* luzonite Ga₀.₇₅Al₀.₂₅As, substitutional Cu on the Al site, atomically ordered alloy: r2SCAN with HSE06 band edges (remark: this method missed its lab check) highest stable defect charge state 0.00 e, minimum stable charge q_min -2 e
* ordered In₀.₅Al₀.₅P (space group P-4m2), substitutional W on the In site: DD-RSH-CAM (remark: a charge may not be stable) highest stable defect charge state 2 e
* ordered Mg₀.₅Zn₀.₅O (space group Pmc2₁), Cu at an interstitial site, atomically ordered alloy: r2SCAN with HSE06 band edges (remark: a lower state may be missing) highest stable defect charge state 2 e, minimum stable charge q_min 0.00 e
* monoclinic arsenic triselenide (space group P2₁/c), substitutional Rh on the As site, 4e Wyckoff site, 3 Se neighbours, mean distance 2.42 Å: DFT-HSE06 (remark: a charge may not be stable; a further charge may be stable) highest stable defect charge state 2 e, minimum stable charge q_min -4 e
* rhombohedral bismuth telluride, substitutional Li on the Bi site: DD-RSH-CAM (remark: a further charge may be stable; this method missed its lab check) highest stable defect charge state 0.00 e, minimum stable charge q_min -2 e